Computed values

Formula	Symmetry	Case	Functional	Result
Al6Ni	No. 148	-	EAM (force field)	atomic volume 15.9 Å³ per atom
CuPd2Pt(001) surface	No. 63	5.7 Å slab	EAM (force field)	surface energy γ 1.87 J m-2
Mo4AsP3	Pm	-	DFT-PBEsol	atomic volume 14.6 Å³ per atom
Ru3PtPd2Si3	Pm	Zn substituting for Pt, 1 in 4	DFT-PBEsol	ΔE_sub 1.02 eV